r2SCAN meta-GGA run on TaV4B6 (Cmmm) finished: states at the Fermi level per eV per atom of its element (Ta 5d) = 0.35, states at the Fermi level per eV per atom of its element (V 3d) = 0.70, states at the Fermi level per eV per atom of its element (B 2p) = 0.051
r2SCAN meta-GGA run on Co3NiAl4 (P4/mmm) finished: states at the Fermi level per eV per atom of its element (Co 3d) = 0.37, states at the Fermi level per eV per atom of its element (Ni 3d) = 0.41, states at the Fermi level per eV per atom of its element (Al 3p) = 0.13
r2SCAN meta-GGA run on Ru5Ir3 (Pmm2) finished: states at the Fermi level per eV per atom of its element (Ru 4d) = 0.74, states at the Fermi level per eV per atom of its element (Ir 5d) = 0.76
r2SCAN+U run on Ba2V2O5 (P4/mmm) finished: states at the Fermi level per eV per atom of its element (Ba 5d) = 0.075, states at the Fermi level per eV per atom of its element (V 3d) = 0.83, states at the Fermi level per eV per atom of its element (O 2p) = 0.13